Compound, Space group, Case, Method, Remark, Ionization energy [eV]
Ga₃NP₂, "Imm2, #44", "(010) surface, 16.4 Å film", mBEEF, -, 5.8
scandium niobium oxide (ScNbO₄), "C2/c, #15", "(110) surface, 9.0 Å film", DFT-LDA, -, 6.3
Zn₄SSe₂Te, "R3m, #160", "(112̄0) surface, 6.0 Å film", DFT (PBEsol), -, 5.6
In₂AgTe₃I, "Cm, #8", "(010) surface, 11.1 Å film", hybrid DFT (HSE06), -, 5.4
indium aluminum selenide (InAlSe₂), "P1̄, #2", "(100) surface, 14.8 Å film", hybrid DFT (HSE06), -, 5.1
potassium copper iridium hydride (K₂CuIrH₆), "P3̄m1, #164", "(112̄0) surface, 11.3 Å film", r2SCAN+D3(BJ), -, 3.4
Cs2Sb, Pnma, "(010) surface, 9.5 Å film", DFT (PBEsol), doubtful, 1.5
zirconium tin selenide (Zr₂Sn₃Se₁₀), "C2/m, #12", "two-dimensional (2D) nanosheet, 1 layer", DFT-LDA, -, 6.0